Calculated properties

NbAmCa2O6 (space group Pc) | r2SCAN | site moments (Am) 5.32 μB
ordered Ba0.5Sr0.5Pt4B (space group P6/mmm) | r2SCAN | permittivity at 633 nm (ε1) 0.59 | permittivity at 633 nm (ε2) 20
CuRhLa2 (space group Amm2) | r2SCAN | electrons per atom (filled shells, La 5d) 2.2 | band centre from the Fermi level (filled shells, La 5d) -2.06 eV | electrons per atom (filled shells, La 4f) 0.2 | band centre from the Fermi level (filled shells, La 4f) -1.86 eV | electrons per atom (filled shells, Rh 4d) 8.4 | band centre from the Fermi level (filled shells, Rh 4d) -2.33 eV
Bi2Pd2TiMg (space group I-42d) | r2SCAN | formation energy -0.49 eV/atom